{"formula": "wurtzite aluminum nitride", "sg": "P63mc, No. 186", "xc": "HSE06+BSE", "BSE refractive index at 589 nm": 2.209, "lab value": "refractive index = 2.15 (infrared)"}